First-principles data

crystal  case  theory  remark  H2O coverage [H2O per nm²]
(112) surface of tetragonal (P42/nmc) HfO2  indexed on the primitive cell, with water at a chemical potential of -1.5 eV from a free molecule's energy at 0 K, lowest termination found  r²SCAN+rVV10  not checked against measurements  5.5
(110) surface of zinc blende (F-43m) GaN  with water at a chemical potential of -1.5 eV from a free molecule's energy at 0 K, lowest termination found  r²SCAN+rVV10  not checked against measurements  5.2
(10-11) surface of hexagonal (P-3m1) La2O3  with water at a chemical potential of -1.0 eV from a free molecule's energy at 0 K, lowest termination found  r²SCAN+rVV10  not checked against measurements  9.1